Calculated properties

When Br₃H₃STe (P1, triclinic) is calculated with r²SCAN+rVV10, the H 1s orbital occupancy per atom is 0.6, the VBM-referenced center of mass of the occupied H 1s partial DOS is -7.14 eV, the Te 5s orbital occupancy per atom is 2.0, the VBM-referenced center of mass of the occupied Te 5s partial DOS is -10.57 eV, the Te 5p orbital occupancy per atom is 3.5 and the VBM-referenced center of mass of the occupied Te 5p partial DOS is -2.83 eV.
When AgF₆Rb₂Rh (Fm3̄m, cubic) is calculated with r2SCAN, the E_form is -2.27 eV per atom.
We ran r2SCAN on AlSiTa₄ (I422, tetragonal) and found that its N(EF) including spin-orbit coupling is 0.62 per eV per atom and its cohesive energy with SOC is 6.82 eV per atom.
We ran r²SCAN+rVV10 on Fr2Sn3Te5 (C2/m) and found that its E above hull is 32 meV per atom, its density is 5.69 g/cc and its spin-orbit-corrected formation energy per atom is -0.582 eV per atom.